| crystal | space group | system | theory | remark | result |
|---|---|---|---|---|---|
| Ca₃Y₃AsP₂S₃ | Cm | - | PET-MAD-S 1.6 (machine-learned potential) | - | compression modulus 62 GPa |
| Cu₃Pd₅Sn₃ | Cm | - | PET-OMat-S (machine-learned potential) | doubtful: the cell and its end members may not have kept one structure | energy of mixing ΔE_mix (reference states: Pd₈Sn₃ and Cu₈Sn₃, both in space group C2/m) -49.45 meV atom⁻¹ |
| Co₃Ni | R-3m | - | HSE03 | - | density of electronic states g(E) within roughly 0.2 eV on either side of the Fermi level 0.478 states/eV per atom; spin polarization P close to the Fermi level -56.22 %; maximum atom-resolved spin moment 2.092 μ_B |
| Ni2Zr2Ge3 | Cmcm | (110) surface, 7.6 Å film | N12 | doubtful: it includes the strain energy of another functional's geometry | surface energy σ 2.1 J/m^2 |